Compound & Case & Method & Remark & Result \\
\hline
the reaction HfNI* → HfI* + N* on Hf/N-terminated HfN(100) & - & RPBE//rev-vdW-DF2 & this method puts whole depositions too far uphill & reaction energy (each species adsorbed separately) 2.85 eV \\
NH3* + O* → NH2* + OH* on Rh(100) & - & RPBE//rev-vdW-DF2 & not checked against measurements & reaction energy (each species adsorbed separately) -0.16 eV \\
reaction HfCp2Cl2* + Si* → HfCp2Cl* + SiCl* on Si-terminated HfSi(210) (axes b < c < a) & - & r2SCAN+rVV10//rev-vdW-DF2 & this method puts whole depositions too far uphill & reaction energy (each species adsorbed separately) 0.71 eV \\
the reaction Mo(NH3)P(PF3)2* → Mo(NH3)P(PF3)* + PF3* on Mo/N-terminated β-Mo2N(001) & - & RPBE//rev-vdW-DF2 & this method puts whole depositions too far uphill & reaction energy (each species adsorbed separately) 0.35 eV \\
reaction Al(CH3CH(CH2)CH3)2(Cp)* → Al(CH3CH(CH2)CH3)(Cp)* + CH3CH(CH2)CH3* on Al/Cu-terminated η2-CuAl(001) (axes b < c < a) & - & rev-vdW-DF2 & this method puts whole depositions too far uphill; an adsorbate's ring lies on the surface, and has nearly left its metal & reaction energy (each species adsorbed separately) -0.15 eV \\
ScF3(100) slab at its fivefold-coordinated site & ligand transfer F* + Sn(acac)2 → acac* + SnF(acac), which hands acac to a top Sc atom (originally bonded to 5 F), 1.62 nm² slab cell & ωB97M-V//r2SCAN+rVV10 & not checked against measurements; the product has a lower form & reaction energy (from the separated reactants to the separated products) 0.21 eV; desorption energy of the gaseous product 2.14 eV \\
loss of N(CH3)2 from cyclopentadienyl Al(N(CH3)2)2(Cp)* to give Al(N(CH3)2)(Cp)* and N(CH3)2* on the Al termination of NiAl(100) & - & RPBE//rev-vdW-DF2 & this method puts whole depositions too far uphill; an adsorbate's ring lies on the surface, and has nearly left its metal & reaction energy (each species adsorbed separately) -0.26 eV \\
reaction CH3OH* → CH3O* + H* on Ru(10-15) precovered with 1.2 DMBD per nm² & 1.69 nm² cell, dmbd: 2,3-dimethylbutadiene & r2SCAN+rVV10//rev-vdW-DF2 & not checked against measurements & reaction energy (each species adsorbed separately) -1.03 eV \\